{"formula": "Y3RuO7", "sg": "C2221", "xc": "r2SCAN meta-GGA", "field gradient Vzz (Ru) [×10²¹ V/m²]": 9.37, "field gradient's asymmetry (Ru)": 0.34, "quadrupole coupling size (Ru) [MHz]": 104, "highest NQR line (Ru) [MHz]": 30.6}
{"formula": "Sn4Bi", "sg": "P21/c", "xc": "r²SCAN+rVV10", "field gradient Vzz (Bi) [×10²¹ V/m²]": 15.2, "field gradient's asymmetry (Bi)": 0.51, "quadrupole coupling size (Bi) [MHz]": 155, "highest NQR line (Bi) [MHz]": 25.3}